Calculated properties

* rhombohedral AlScO3 [#155], Ga_{Al} defect, 1 in 8: DFT-PBE energy of substitution 2.87 eV
* trigonal Sn2SiGe3 [#156], In_{Sn} defect (site 2 of 2), 1 in 8: DFT-PBE energy of substitution 0.27 eV
* tetragonal Pb2TeS [#123], Bi_{Te} defect, 1 in 8: DFT-PBE (remark: doubtful: it includes the strain energy of another functional's geometry) energy of substitution 1.52 eV
* cubic Si [#217], Al_{Si} defect (site 2 of 4), 1 in 46: DFT-PBE energy of substitution 1.40 eV
* pyrite-type SiP2, B_{P} defect, 1 in 16: PET-OMat-S (machine-learned potential) energy of substitution 1.64 eV
* monoclinic MnLiO2 [#13], Sn_{Mn} defect, 1 in 8: revPBE (remark: doubtful: it includes the strain energy of another functional's geometry) energy of substitution 2.66 eV
* B1 HfC, Cl_{C} defect, 1 in 16: MACE-MPA-0 (machine-learned potential) energy of substitution 1.32 eV
* Si3C [Imm2], P substituting for Si (site 3 of 3), 1 in 24: revPBE (remark: doubtful: it includes the strain energy of another functional's geometry) energy of substitution 0.95 eV
* monoclinic ZnS [#8], Cl_{S} defect (site 4 of 5), 1 in 15: PET-OMat-S (machine-learned potential) energy of substitution 0.66 eV
* rhombohedral Al3GaMg2O8 [#166], Co_{Al} defect, 1 in 6: DFT-r2SCAN energy of substitution 4.94 eV
* cubic PdCs2I6 [#225], Pt_{Pd} defect, 1 in 4: DFT-PBE (remark: doubtful: it includes the strain energy of another functional's geometry) energy of substitution -0.32 eV
* monoclinic SnTiS2Se2 [#10], Nb_{Sn} defect, 1 in 4: PET-OMat-S (machine-learned potential) (remark: doubtful: it includes the strain energy of another functional's geometry) energy of substitution -1.80 eV
* hexagonal Ge3Si [#187], P_{Ge} defect (site 1 of 3), 1 in 24: PET-OMAD-S (machine-learned potential) energy of substitution 0.26 eV
* rhombohedral SnCdSb2 [#160], S_{Sb} defect (next to 1 Cd and 3 Sn), 1 in 14: PBE+D3 (remark: doubtful: it includes the strain energy of another functional's geometry) energy of substitution -0.10 eV
* CaF2-type CoSi2, Ru_{Co} defect, 1 in 8: PET-OMat-S (machine-learned potential) energy of substitution 0.81 eV
* rhombohedral SnGe7 [#160], Ga_{Ge} defect (site 6 of 7), 1 in 28: DFT-r2SCAN energy of substitution -0.09 eV
* tetragonal BAlP2 [#115], Hg_{Al} defect, 1 in 8: DFT-PBEsol energy of substitution 1.91 eV
* trigonal ZrHf2BC2 [#156], Ti_{Zr} defect, 1 in 4: DFT-PBE energy of substitution 0.35 eV
* MoCr2Si6 [C222], V substituting for Mo, 1 in 4: vdW-DF-cx (remark: doubtful: it includes the strain energy of another functional's geometry) energy of substitution -0.26 eV
* Pt2CuAl2 [P3m1], Ru substituting for Pt (next to 5 Al, 3 Cu and 3 Pt), 1 in 12: DFT-PBEsol (remark: doubtful) energy of substitution 1.52 eV
* monoclinic GaIn5P6 [#6], Ge_{In} defect (site 1 of 5), 1 in 10: PBEsol+D3(BJ) (remark: doubtful: it includes the strain energy of another functional's geometry) energy of substitution 0.98 eV
* trigonal Ti2ZrN3 [#164], Hf_{Zr} defect, 1 in 4: MACE-MPA-0 (machine-learned potential) energy of substitution -0.30 eV
* tetragonal ScBSe3 [#119], Ge_{B} defect, under -1.5% of biaxial strain in the (001) plane (on the ordered crystal's own axes), 1 in 5: DFT (LDA) (remark: doubtful: it includes the strain energy of another functional's geometry) energy of substitution -0.77 eV
* hexagonal CuSrSb [#194], Sn_{Sb} defect, 1 in 8: revPBE+D3(BJ) (remark: doubtful: it includes the strain energy of another functional's geometry) energy of substitution 0.81 eV
* cubic perovskite VRbF3, Sn_{V} defect, 1 in 8: DFT-PBEsol energy of substitution 1.66 eV
* tetragonal CdMg4O5 [#87], B_{Cd} defect, 1 in 4: vdW-DF-cx (remark: doubtful: it includes the strain energy of another functional's geometry) energy of substitution 0.90 eV
* orthorhombic Nb2AsP [#44], Si_{As} defect, 1 in 9: DFT-PBEsol (remark: doubtful) energy of substitution 0.80 eV
* Hf3WSi8 [Amm2], Ta substituting for Hf (site 2 of 2), 1 in 12: PW91 (remark: doubtful: it includes the strain energy of another functional's geometry) energy of substitution 0.80 eV
* tetragonal TiPbO3 [#99], Bi_{Pb} defect, 1 in 6: DFT-PBEsol energy of substitution 1.04 eV
* orthorhombic SnGeSi2O8 [#71], Ga_{Sn} defect, 1 in 4: DFT (LDA) (remark: doubtful: it includes the strain energy of another functional's geometry) energy of substitution -0.16 eV
* trigonal GaSc2N3 [#164], In_{Sc} defect, 1 in 8: SCAN (remark: doubtful: it includes the strain energy of another functional's geometry) energy of substitution 4.92 eV
* orthorhombic SnGeO4 [#31], Si_{Sn} defect, 1 in 4: DFT (LDA) (remark: doubtful: it includes the strain energy of another functional's geometry) energy of substitution -3.34 eV